DFT results

rhombohedral CrP₂Se₆ (R3), -3% biaxial strain in the (0001) plane | PBEsol+DMFT | calculated band gap Eg 0.00 eV
Ca2IrO4 (I4/mmm), on the lattice of Sr2IrO4 | BLYP | calculated band gap Eg 0.00 eV